Within B2GP-PLYP-D3(BJ)//ωB97X-D3(BJ), gaseous AlMe2(CH2Ph) (name: (benzyl)dimethylaluminium) (remark: not checked against measurements) is found to have an adiabatic electron affinity (EA_a) of 0.18 eV and an anion vertical detachment energy of 0.90 eV.
Within optB88-vdW//rev-vdW-DF2, the elementary step CH3CCHCCH* + * → CH2CCHCCH* + H* on Mo(321) (remark: the same calculation in rev-vdW-DF2 missed its lab check) is found to have an E_a from the adsorbed reactant of 0.50 eV.
Ta in place of one Ni atom 3.8 Å below the Si-terminated NiSi2(111) surface was studied in BEEF-vdW on rescaled rev-vdW-DF2 geometries (remark: the same calculation in rev-vdW-DF2 missed its lab check on pure metals; a whole plane shifted sideways, so it may depend on the slab's size), where its Ta-on-Ni substitutional formation energy E_form with chemical potentials from the elemental solids (Ni ferromagnetic) equals 2.46 eV.
the reaction Ti(N(CH3)2)* + H* → Ti* + HN(CH3)2* on Al-terminated γ-TiAl(110) was studied in harmonic transition-state theory on optB88-vdW//rev-vdW-DF2 (remark: the same calculation in rev-vdW-DF2 missed its lab check on barriers; the saddle is only one stage's, and another may be higher; DFT didn't follow the whole path), where its common logarithm of the rate constant of the forward reaction in s⁻¹ per site, at 200 °C and unit coverages equals -3.3, its common logarithm of the rate constant of the forward reaction in s⁻¹ per site, at 300 °C and unit coverages equals -0.4, its common logarithm of the rate constant of the forward reaction in s⁻¹ per site, at 400 °C and unit coverages equals 1.7 and its log10 k_b (s⁻¹ per site, unit coverages) at 300 °C equals 9.4.